amorphous In-Ga-Zn oxide (In:Ga:Zn = 1:1:4), O atom (of a hydroxyl; neighbours Zn at 1.99 Å (which has 4 O), In at 2.17 Å (6 O), Ga at 2.27 Å (5 O); H at 0.982 Å; 0.98 Å from the defect) at interstitial H (charge +1; as a hydroxyl; nearest metals Zn at 2.3 Å, Ga at 2.6 Å, Ga at 2.7 Å, In at 2.9 Å and Zn at 2.9 Å), 1 eV broadening, energy scale calibrated to ZnO's measured peak | LAK with a full core hole on r²SCAN geometries (remark: such values missed their lab check; a learned potential made the glass) | O K-edge absorption threshold (taken at a cross-section of 0.25 Mb) 533.79 eV | O K-edge XAS intensity-weighted average energy (IWAE, 528–548 eV) 539.42 eV | position of the 1st of 3 absorption peaks at the O K edge 536.2 eV | energy of the 2nd of 3 maxima in the oxygen K-edge X-ray absorption spectrum 538.5 eV | E_peak (O K-edge absorption, peak 3 of 3) 543.3 eV
amorphous Ga-Zn-O with Ga:Zn = 2:1, O atom (neighbours Ga at 1.90 Å (which has 4 O), Ga at 1.93 Å (5 O), Zn at 2.05 Å (6 O), Zn at 2.12 Å (4 O)), defect-free, quenched sample 1, 1 eV broadening, energy scale calibrated to ZnO's measured peak | LAK with a full core hole on r²SCAN geometries (remark: such values missed their lab check; a learned potential made the glass) | O K-edge absorption threshold (taken at a cross-section of 0.25 Mb) 532.77 eV | O K-edge XAS intensity-weighted average energy (IWAE, 528–548 eV) 538.85 eV | position of the 1st of 4 absorption peaks at the O K edge 534.7 eV | energy of the 2nd of 4 maxima in the oxygen K-edge X-ray absorption spectrum 537.0 eV | E_peak (O K-edge absorption, peak 3 of 4) 539.3 eV | O K-edge XANES peak energy (peak 4 of 4) 542.1 eV
non-crystalline In–Ga–Zn oxide with [In]:[Ga]:[Zn] = 5:1:6, O atom (neighbours Zn at 2.04 Å (which has 4 O), In at 2.11 Å (6 O), In at 2.30 Å (6 O), In at 2.36 Å (6 O)), defect-free, quenched sample 7, 1 eV broadening, energy scale calibrated to ZnO's measured peak | r²SCAN with half a core hole (remark: such values missed their lab check; a learned potential made the glass) | O K-edge absorption threshold (taken at a cross-section of 0.25 Mb) 531.17 eV | O K-edge XAS intensity-weighted average energy (IWAE, 528–548 eV) 538.15 eV | position of the 1st of 2 absorption peaks at the O K edge 533.2 eV | energy of the 2nd of 2 maxima in the oxygen K-edge X-ray absorption spectrum 537.0 eV
amorphous Ga-Zn-O with Ga:Zn = 1:5, O atom (neighbours Zn at 1.91 Å (which has 4 O), Zn at 1.93 Å (4 O), Zn at 1.95 Å (4 O)), defect-free, quenched sample 7, 1 eV broadening, energy scale calibrated to ZnO's measured peak | r²SCAN with a full core hole (remark: such values missed their lab check; a learned potential made the glass) | O K-edge absorption threshold (taken at a cross-section of 0.25 Mb) 531.49 eV | O K-edge XAS intensity-weighted average energy (IWAE, 528–548 eV) 538.30 eV | position of the 1st of 5 absorption peaks at the O K edge 532.8 eV | energy of the 2nd of 5 maxima in the oxygen K-edge X-ray absorption spectrum 534.5 eV | E_peak (O K-edge absorption, peak 3 of 5) 536.7 eV | O K-edge XANES peak energy (peak 4 of 5) 539.2 eV
amorphous In-Ga-O with In:Ga = 3:1, mean spectrum of 8 random O atoms, defect-free, quenched sample 6, 1 eV broadening, energy scale calibrated to ZnO's measured peak | r²SCAN with a full core hole (remark: such values missed their lab check; a learned potential made the glass) | O K-edge absorption threshold (taken at a cross-section of 0.25 Mb) 531.72 eV | O K-edge XAS intensity-weighted average energy (IWAE, 528–548 eV) 538.48 eV | position of the 1st of 2 absorption peaks at the O K edge 533.9 eV | energy of the 2nd of 2 maxima in the oxygen K-edge X-ray absorption spectrum 537.4 eV
non-crystalline In–Ga–Zn oxide with [In]:[Ga]:[Zn] = 10:1:1, O atom (neighbours Zn at 1.94 Å (which has 5 O), In at 2.17 Å (6 O), In at 2.18 Å (6 O), In at 2.38 Å (6 O)), defect-free, quenched sample 5, 1 eV broadening, energy scale calibrated to ZnO's measured peak | r²SCAN with half a core hole (remark: such values missed their lab check; a learned potential made the glass) | O K-edge absorption threshold (taken at a cross-section of 0.25 Mb) 531.50 eV | O K-edge XAS intensity-weighted average energy (IWAE, 528–548 eV) 538.26 eV | position of the 1st of 3 absorption peaks at the O K edge 533.3 eV | energy of the 2nd of 3 maxima in the oxygen K-edge X-ray absorption spectrum 535.5 eV | E_peak (O K-edge absorption, peak 3 of 3) 538.5 eV
amorphous Ga-Zn-O with Ga:Zn = 1:2, O atom (of a hydroxyl; neighbours Ga at 1.90 Å (which has 4 O), Zn at 2.04 Å (4 O), Zn at 2.26 Å (5 O); H at 1.011 Å; 1.01 Å from the defect) at interstitial H (charge +1; as a hydroxyl; nearest metals Zn at 2.3 Å, Zn at 2.5 Å, Ga at 2.6 Å, Zn at 2.8 Å and Zn at 2.9 Å), 1 eV broadening, energy scale calibrated to ZnO's measured peak | r²SCAN with a full core hole (remark: such values missed their lab check; a learned potential made the glass) | O K-edge absorption threshold (taken at a cross-section of 0.25 Mb) 533.39 eV | O K-edge XAS intensity-weighted average energy (IWAE, 528–548 eV) 539.78 eV | position of the 1st of 2 absorption peaks at the O K edge 536.5 eV | energy of the 2nd of 2 maxima in the oxygen K-edge X-ray absorption spectrum 539.6 eV
non-crystalline In–Ga–Zn oxide with [In]:[Ga]:[Zn] = 1:3:2, O atom (neighbours Ga at 1.88 Å (which has 5 O), Ga at 1.92 Å (5 O), Ga at 1.93 Å (5 O), In at 2.39 Å (6 O)), defect-free, quenched sample 8, 1 eV broadening, energy scale calibrated to ZnO's measured peak | LAK with a full core hole on r²SCAN geometries (remark: such values missed their lab check; a learned potential made the glass) | O K-edge absorption threshold (taken at a cross-section of 0.25 Mb) 532.69 eV | O K-edge XAS intensity-weighted average energy (IWAE, 528–548 eV) 539.52 eV | position of the 1st of 3 absorption peaks at the O K edge 534.4 eV | energy of the 2nd of 3 maxima in the oxygen K-edge X-ray absorption spectrum 538.1 eV | E_peak (O K-edge absorption, peak 3 of 3) 543.5 eV
amorphous Ga-Zn oxide (Ga:Zn = 5:1), O atom (neighbours Ga at 1.83 Å (which has 4 O), Ga at 1.91 Å (4 O), Zn at 2.00 Å (5 O); 2.59 Å from the defect) at an O vacancy (charge 0; the missing O was bonded to 3 Ga; nearest metals Ga at 1.5 Å, Ga at 1.8 Å, Ga at 2.4 Å, Zn at 3.2 Å and Ga at 3.5 Å), 1 eV broadening, energy scale calibrated to ZnO's measured peak | r²SCAN with a full core hole (remark: such values missed their lab check; a learned potential made the glass) | O K-edge absorption threshold (taken at a cross-section of 0.25 Mb) 532.02 eV | O K-edge XAS intensity-weighted average energy (IWAE, 528–548 eV) 538.59 eV | position of the 1st of 5 absorption peaks at the O K edge 535.3 eV | energy of the 2nd of 5 maxima in the oxygen K-edge X-ray absorption spectrum 538.2 eV | E_peak (O K-edge absorption, peak 3 of 5) 540.6 eV | O K-edge XANES peak energy (peak 4 of 5) 542.7 eV
amorphous In-Zn-O with In:Zn = 1:5, O atom (of a hydroxyl; neighbours Zn at 2.01 Å (which has 4 O), Zn at 2.08 Å (5 O), In at 2.25 Å (5 O); H at 0.991 Å; 0.99 Å from the defect) at interstitial H (charge +1; as a hydroxyl; nearest metals Zn at 2.4 Å, In at 2.8 Å, Zn at 2.8 Å, Zn at 2.8 Å and In at 2.9 Å), 1 eV broadening, energy scale calibrated to ZnO's measured peak | LAK with a full core hole on r²SCAN geometries (remark: such values missed their lab check; a learned potential made the glass; includes a lasting rearrangement of the glass) | O K-edge absorption threshold (taken at a cross-section of 0.25 Mb) 533.46 eV | O K-edge XAS intensity-weighted average energy (IWAE, 528–548 eV) 539.58 eV | position of the 1st of 3 absorption peaks at the O K edge 536.0 eV | energy of the 2nd of 3 maxima in the oxygen K-edge X-ray absorption spectrum 539.1 eV | E_peak (O K-edge absorption, peak 3 of 3) 547.2 eV
non-crystalline In–Ga–Zn oxide with [In]:[Ga]:[Zn] = 2:3:1, O atom (of a hydroxyl; neighbours Ga at 2.10 Å (which has 6 O), In at 2.29 Å (6 O), Zn at 2.32 Å (5 O); H at 0.989 Å; 0.99 Å from the defect) at interstitial H (charge +1; as a hydroxyl; nearest metals Ga at 2.5 Å, Zn at 2.6 Å, Zn at 2.8 Å, In at 2.9 Å and In at 2.9 Å), 1 eV broadening, energy scale calibrated to ZnO's measured peak | LAK with a full core hole on r²SCAN geometries (remark: such values missed their lab check; a learned potential made the glass) | O K-edge absorption threshold (taken at a cross-section of 0.25 Mb) 533.47 eV | O K-edge XAS intensity-weighted average energy (IWAE, 528–548 eV) 539.19 eV | position of the 1st of 2 absorption peaks at the O K edge 536.2 eV | energy of the 2nd of 2 maxima in the oxygen K-edge X-ray absorption spectrum 539.8 eV
InGaZnO₄ in a low-density amorphous state at 5.53 g/cm³, O atom (of a hydroxyl; neighbours Zn at 1.97 Å (which has 4 O), Ga at 2.21 Å (5 O), In at 2.25 Å (6 O); H at 0.968 Å; 0.97 Å from the defect) at interstitial H (charge +1; as a hydroxyl; nearest metals Zn at 2.5 Å, Ga at 2.7 Å, In at 2.8 Å, Zn at 2.9 Å and Zn at 3.0 Å), 1 eV broadening, energy scale calibrated to ZnO's measured peak | r²SCAN with half a core hole (remark: such values missed their lab check; a learned potential made the glass) | O K-edge absorption threshold (taken at a cross-section of 0.25 Mb) 533.82 eV | O K-edge XAS intensity-weighted average energy (IWAE, 528–548 eV) 540.14 eV | position of the 1st of 3 absorption peaks at the O K edge 536.2 eV | energy of the 2nd of 3 maxima in the oxygen K-edge X-ray absorption spectrum 539.2 eV | E_peak (O K-edge absorption, peak 3 of 3) 543.5 eV
amorphous In-Ga-O with In:Ga = 2:1, O atom (neighbours Ga at 1.83 Å (which has 4 O), Ga at 1.96 Å (6 O), In at 2.16 Å (6 O)), defect-free, quenched sample 2, 1 eV broadening, energy scale calibrated to ZnO's measured peak | LAK with a full core hole on r²SCAN geometries (remark: such values missed their lab check; a learned potential made the glass) | O K-edge absorption threshold (taken at a cross-section of 0.25 Mb) 532.46 eV | O K-edge XAS intensity-weighted average energy (IWAE, 528–548 eV) 538.51 eV | position of the 1st of 3 absorption peaks at the O K edge 535.0 eV | energy of the 2nd of 3 maxima in the oxygen K-edge X-ray absorption spectrum 539.3 eV | E_peak (O K-edge absorption, peak 3 of 3) 541.3 eV
amorphous Ga-Zn-O with Ga:Zn = 1:1, mean spectrum of 8 random O atoms, defect-free, quenched sample 3, 1 eV broadening, energy scale calibrated to ZnO's measured peak | LAK with a full core hole on r²SCAN geometries (remark: such values missed their lab check; a learned potential made the glass) | O K-edge absorption threshold (taken at a cross-section of 0.25 Mb) 532.43 eV | O K-edge XAS intensity-weighted average energy (IWAE, 528–548 eV) 538.68 eV | energy of the sole O K-edge XANES peak 537.6 eV
non-crystalline In–Ga–Zn oxide with [In]:[Ga]:[Zn] = 1:4:1, O atom (neighbours Ga at 1.85 Å (which has 4 O), Ga at 1.87 Å (4 O), In at 2.28 Å (6 O); 2.49 Å from the defect) at an O vacancy (charge 0; the missing O was bonded to 2 Ga and 1 Zn; nearest metals Ga at 1.6 Å, Zn at 1.7 Å, Ga at 2.2 Å, Ga at 2.6 Å and In at 3.3 Å), 1 eV broadening, energy scale calibrated to ZnO's measured peak | r²SCAN with a full core hole (remark: such values missed their lab check; a learned potential made the glass) | O K-edge absorption threshold (taken at a cross-section of 0.25 Mb) 531.96 eV | O K-edge XAS intensity-weighted average energy (IWAE, 528–548 eV) 538.56 eV | position of the 1st of 3 absorption peaks at the O K edge 534.1 eV | energy of the 2nd of 3 maxima in the oxygen K-edge X-ray absorption spectrum 539.4 eV | E_peak (O K-edge absorption, peak 3 of 3) 542.6 eV
amorphous In-Zn-O with In:Zn = 1:2, O atom (neighbours Zn at 2.00 Å (which has 4 O), Zn at 2.01 Å (4 O), Zn at 2.06 Å (4 O), In at 2.06 Å (4 O); 2.26 Å from the defect) at an O vacancy (charge +2; the missing O was bonded to 2 In and 2 Zn; nearest metals Zn at 2.2 Å, In at 2.5 Å, In at 2.6 Å, Zn at 2.7 Å and Zn at 3.1 Å), 1 eV broadening, energy scale calibrated to ZnO's measured peak | r²SCAN with half a core hole (remark: such values missed their lab check; a learned potential made the glass) | O K-edge absorption threshold (taken at a cross-section of 0.25 Mb) 531.44 eV | O K-edge XAS intensity-weighted average energy (IWAE, 528–548 eV) 538.62 eV | position of the 1st of 2 absorption peaks at the O K edge 534.9 eV | energy of the 2nd of 2 maxima in the oxygen K-edge X-ray absorption spectrum 542.3 eV
amorphous In-Zn-O with In:Zn = 5:1, O atom (neighbours In at 2.10 Å (which has 5 O), In at 2.12 Å (5 O), In at 2.33 Å (6 O), Zn at 2.46 Å (5 O)), defect-free, quenched sample 2, 1 eV broadening, energy scale calibrated to ZnO's measured peak | LAK with a full core hole on r²SCAN geometries (remark: such values missed their lab check; a learned potential made the glass) | O K-edge absorption threshold (taken at a cross-section of 0.25 Mb) 531.35 eV | O K-edge XAS intensity-weighted average energy (IWAE, 528–548 eV) 537.96 eV | position of the 1st of 3 absorption peaks at the O K edge 533.4 eV | energy of the 2nd of 3 maxima in the oxygen K-edge X-ray absorption spectrum 536.7 eV | E_peak (O K-edge absorption, peak 3 of 3) 544.3 eV
non-crystalline In–Ga–Zn oxide with [In]:[Ga]:[Zn] = 4:1:1, O atom (of a hydroxyl; neighbours In at 2.16 Å (which has 6 O), In at 2.23 Å (5 O), In at 2.51 Å (6 O); H at 0.988 Å; 0.99 Å from the defect) at interstitial H (charge +1; as a hydroxyl; nearest metals Ga at 2.6 Å, In at 2.6 Å, In at 2.8 Å, In at 3.0 Å and In at 3.3 Å), 1 eV broadening, energy scale calibrated to ZnO's measured peak | r²SCAN with a full core hole (remark: such values missed their lab check; a learned potential made the glass; the structure isn't a minimum in HSE06; includes a lasting rearrangement of the glass) | O K-edge absorption threshold (taken at a cross-section of 0.25 Mb) 533.06 eV | O K-edge XAS intensity-weighted average energy (IWAE, 528–548 eV) 539.24 eV | position of the 1st of 2 absorption peaks at the O K edge 534.8 eV | energy of the 2nd of 2 maxima in the oxygen K-edge X-ray absorption spectrum 539.3 eV
non-crystalline In–Ga–Zn oxide with [In]:[Ga]:[Zn] = 1:1:2, mean spectrum of 8 random O atoms, defect-free, quenched sample 8, 1 eV broadening, energy scale calibrated to ZnO's measured peak | LAK with a full core hole on r²SCAN geometries (remark: such values missed their lab check; a learned potential made the glass) | O K-edge absorption threshold (taken at a cross-section of 0.25 Mb) 531.62 eV | O K-edge XAS intensity-weighted average energy (IWAE, 528–548 eV) 538.40 eV | position of the 1st of 2 absorption peaks at the O K edge 533.9 eV | energy of the 2nd of 2 maxima in the oxygen K-edge X-ray absorption spectrum 537.9 eV
amorphous In-Zn oxide (In:Zn = 2:1), O atom (neighbours In at 2.09 Å (which has 4 O), In at 2.15 Å (6 O), In at 2.16 Å (3 O); 2.3 Å from the defect) at an O vacancy (charge 0; the missing O was bonded to 2 In and 2 Zn; nearest metals In at 1.7 Å, Zn at 2.2 Å, In at 2.4 Å, Zn at 2.6 Å and Zn at 3.3 Å), 1 eV broadening, energy scale calibrated to ZnO's measured peak | r²SCAN with half a core hole (remark: such values missed their lab check; a learned potential made the glass) | O K-edge absorption threshold (taken at a cross-section of 0.25 Mb) 530.30 eV | O K-edge XAS intensity-weighted average energy (IWAE, 528–548 eV) 537.93 eV | position of the 1st of 3 absorption peaks at the O K edge 533.0 eV | energy of the 2nd of 3 maxima in the oxygen K-edge X-ray absorption spectrum 536.7 eV | E_peak (O K-edge absorption, peak 3 of 3) 540.6 eV
amorphous In-Ga-Zn oxide (In:Ga:Zn = 3:2:1), O atom (neighbours Ga at 1.85 Å (which has 4 O), Zn at 1.89 Å (4 O), In at 2.17 Å (6 O)), defect-free, quenched sample 6, 1 eV broadening, energy scale calibrated to ZnO's measured peak | LAK with a full core hole on r²SCAN geometries (remark: such values missed their lab check; a learned potential made the glass) | O K-edge absorption threshold (taken at a cross-section of 0.25 Mb) 531.97 eV | O K-edge XAS intensity-weighted average energy (IWAE, 528–548 eV) 538.50 eV | position of the 1st of 2 absorption peaks at the O K edge 535.3 eV | energy of the 2nd of 2 maxima in the oxygen K-edge X-ray absorption spectrum 542.1 eV
non-crystalline In–Ga–Zn oxide with [In]:[Ga]:[Zn] = 1:3:6, O atom (neighbours Zn at 2.04 Å (which has 4 O), Ga at 2.07 Å (5 O), In at 2.17 Å (5 O), In at 2.24 Å (6 O)), defect-free, quenched sample 6, 1 eV broadening, energy scale calibrated to ZnO's measured peak | r²SCAN with half a core hole (remark: such values missed their lab check; a learned potential made the glass) | O K-edge absorption threshold (taken at a cross-section of 0.25 Mb) 531.70 eV | O K-edge XAS intensity-weighted average energy (IWAE, 528–548 eV) 538.39 eV | position of the 1st of 2 absorption peaks at the O K edge 537.4 eV | energy of the 2nd of 2 maxima in the oxygen K-edge X-ray absorption spectrum 543.0 eV
amorphous In-Ga-O with In:Ga = 1:5, O atom (neighbours Ga at 1.86 Å (which has 4 O), Ga at 1.87 Å (5 O), In at 2.05 Å (5 O); 3.35 Å from the defect) at an O vacancy (charge 0; the missing O was bonded to 1 In and 2 Ga; nearest metals Ga at 1.3 Å, Ga at 1.4 Å, In at 2.6 Å, Ga at 3.3 Å and In at 3.7 Å), 1 eV broadening, energy scale calibrated to ZnO's measured peak | LAK with a full core hole on r²SCAN geometries (remark: such values missed their lab check; a learned potential made the glass) | O K-edge absorption threshold (taken at a cross-section of 0.25 Mb) 532.44 eV | O K-edge XAS intensity-weighted average energy (IWAE, 528–548 eV) 538.81 eV | position of the 1st of 3 absorption peaks at the O K edge 534.3 eV | energy of the 2nd of 3 maxima in the oxygen K-edge X-ray absorption spectrum 537.8 eV | E_peak (O K-edge absorption, peak 3 of 3) 539.6 eV
amorphous In-Ga-O with In:Ga = 1:2, O atom (neighbours Ga at 1.86 Å (which has 4 O), Ga at 2.12 Å (5 O), In at 2.18 Å (6 O), In at 2.20 Å (6 O)), defect-free, quenched sample 1, 1 eV broadening, energy scale calibrated to ZnO's measured peak | LAK with a full core hole on r²SCAN geometries (remark: such values missed their lab check; a learned potential made the glass) | O K-edge absorption threshold (taken at a cross-section of 0.25 Mb) 532.37 eV | O K-edge XAS intensity-weighted average energy (IWAE, 528–548 eV) 538.72 eV | position of the 1st of 3 absorption peaks at the O K edge 534.4 eV | energy of the 2nd of 3 maxima in the oxygen K-edge X-ray absorption spectrum 539.1 eV | E_peak (O K-edge absorption, peak 3 of 3) 544.5 eV
amorphous In2O3, O atom (neighbours In at 2.11 Å (which has 6 O), In at 2.11 Å (6 O), In at 2.27 Å (6 O), In at 2.64 Å (6 O)), defect-free, quenched sample 5, 1 eV broadening, energy scale calibrated to ZnO's measured peak | r²SCAN with half a core hole (remark: such values missed their lab check; a learned potential made the glass) | O K-edge absorption threshold (taken at a cross-section of 0.25 Mb) 530.99 eV | O K-edge XAS intensity-weighted average energy (IWAE, 528–548 eV) 538.07 eV | position of the 1st of 3 absorption peaks at the O K edge 533.1 eV | energy of the 2nd of 3 maxima in the oxygen K-edge X-ray absorption spectrum 535.5 eV | E_peak (O K-edge absorption, peak 3 of 3) 539.7 eV
amorphous In-Ga-Zn oxide (In:Ga:Zn = 2:1:3), O atom (of a hydroxyl; neighbours Zn at 2.06 Å (which has 4 O), In at 2.28 Å (5 O), In at 2.38 Å (5 O); H at 0.981 Å; 0.98 Å from the defect) at interstitial H (charge +1; as a hydroxyl; nearest metals Zn at 2.4 Å, In at 2.7 Å, In at 2.7 Å, Zn at 2.9 Å and Zn at 3.0 Å), 1 eV broadening, energy scale calibrated to ZnO's measured peak | r²SCAN with a full core hole (remark: such values missed their lab check; a learned potential made the glass) | O K-edge absorption threshold (taken at a cross-section of 0.25 Mb) 533.46 eV | O K-edge XAS intensity-weighted average energy (IWAE, 528–548 eV) 539.09 eV | position of the 1st of 2 absorption peaks at the O K edge 535.1 eV | energy of the 2nd of 2 maxima in the oxygen K-edge X-ray absorption spectrum 538.0 eV
non-crystalline In–Ga–Zn oxide with [In]:[Ga]:[Zn] = 1:2:1, O atom (neighbours Ga at 1.93 Å (which has 4 O), Ga at 1.93 Å (4 O), Zn at 1.99 Å (4 O), Zn at 2.20 Å (4 O); 2.36 Å from the defect) at an O vacancy (charge +2; the missing O was bonded to 1 In, 2 Ga and 1 Zn; nearest metals In at 2.2 Å, Ga at 2.3 Å, Ga at 2.3 Å, Zn at 2.4 Å and Ga at 3.2 Å), 1 eV broadening, energy scale calibrated to ZnO's measured peak | r²SCAN with a full core hole (remark: such values missed their lab check; a learned potential made the glass; includes a lasting rearrangement of the glass) | O K-edge absorption threshold (taken at a cross-section of 0.25 Mb) 533.23 eV | O K-edge XAS intensity-weighted average energy (IWAE, 528–548 eV) 538.35 eV | position of the 1st of 2 absorption peaks at the O K edge 535.2 eV | energy of the 2nd of 2 maxima in the oxygen K-edge X-ray absorption spectrum 546.6 eV
non-crystalline In–Ga–Zn oxide with [In]:[Ga]:[Zn] = 3:1:2, O atom (neighbours Zn at 1.98 Å (which has 4 O), Zn at 2.08 Å (4 O), In at 2.14 Å (6 O), In at 2.16 Å (6 O)), defect-free, quenched sample 6, 1 eV broadening, energy scale calibrated to ZnO's measured peak | LAK with a full core hole on r²SCAN geometries (remark: such values missed their lab check; a learned potential made the glass) | O K-edge absorption threshold (taken at a cross-section of 0.25 Mb) 532.01 eV | O K-edge XAS intensity-weighted average energy (IWAE, 528–548 eV) 538.17 eV | position of the 1st of 3 absorption peaks at the O K edge 533.9 eV | energy of the 2nd of 3 maxima in the oxygen K-edge X-ray absorption spectrum 535.4 eV | E_peak (O K-edge absorption, peak 3 of 3) 538.9 eV
glassy Ga₂O₃, O atom (neighbours Ga at 1.82 Å (which has 5 O), Ga at 1.90 Å (5 O), Ga at 1.95 Å (5 O)), defect-free, quenched sample 3, 1 eV broadening, energy scale calibrated to ZnO's measured peak | r²SCAN with half a core hole (remark: such values missed their lab check; a learned potential made the glass) | O K-edge absorption threshold (taken at a cross-section of 0.25 Mb) 532.41 eV | O K-edge XAS intensity-weighted average energy (IWAE, 528–548 eV) 539.62 eV | position of the 1st of 3 absorption peaks at the O K edge 536.0 eV | energy of the 2nd of 3 maxima in the oxygen K-edge X-ray absorption spectrum 540.5 eV | E_peak (O K-edge absorption, peak 3 of 3) 544.5 eV